DFT results

- tetragonal ErBi$_{2}$O$_{4}$I (P4/mmm), neutral I-on-Bi antisite, 32-atom host supercell: DFT-r2SCAN calculated widest DOS gap near the Fermi level E$_{F}$ 2.062 eV, calculated highest occupied to lowest unoccupied eigenvalue gap 2.062 eV
- tetragonal InAl$_{4}$Sb$_{5}$ (I$\bar{4}$m2), (1 0 0) surface, film thickness 8.8 Å: DFT-HSE06 calculated smallest direct gap 1.625 eV
- trigonal Mg$_{3}$Y$_{3}$Rh$_{2}$Zn (P31m), Ti substitutional on Y, site fraction 1/9: HISS DOS near E$_{F}$ (about ±0.4 eV) 0.558 states/eV per atom
- trigonal Co$_{2}$NiAl$_{3}$ (P3m1), (11$\bar{2}$0) surface, film thickness 4.0 Å: PBEsol+SOC DOS near E$_{F}$ (about ±0.2 eV) 0.908 states/eV per atom, largest local spin magnetic moment μ$_{spin}$ 1.670 μB, maximum absolute local orbital moment 0.090 μB
- monoclinic Ag$_{2}$Zn$_{3}$Al$_{2}$ (C2/m), neutral Zn-on-Ag antisite, 28-atom host supercell, chemical potentials taken from the elemental phases: DFT-PBEsol ΔE$_{f}$ 0.21 eV
- rhombohedral BaSrIrGa (R3m), (11$\bar{2}$0) surface, film thickness 4.3 Å: DFT-PBEsol surface energy 0.57 J m⁻²
- monoclinic SrMgP$_{2}$O$_{7}$ (C2): SevenNet-0+D3(BJ) (machine-learned potential) ΔH$_{f}$ -2.74 eV per atom
- C15 TiCo2 (Fd-3m), Mo substituting for Co, 1 in 16: DFT-HSE06 DOS near E$_{F}$ (about ±0.4 eV) 0.819 states/eV per atom